{"compound": "wurtzite AlN", "space_group": "P63mc", "system": "Ir on Al's site, charge +1, spin 1/2, about C1 symmetry, nucleus: Al with 4 N at 1.87 to 1.92 Å, 3.17 Å from the atom with the most spin", "method": "HSE06", "remark": "the isotropic part lacks core polarization", "smallest-magnitude principal value of the ²⁷Al hyperfine tensor [MHz]": 17.8, "aluminum-27 A-tensor principal value ranked second by magnitude [MHz]": 18.1, "largest-magnitude principal value of the ²⁷Al hyperfine tensor [MHz]": 21.7}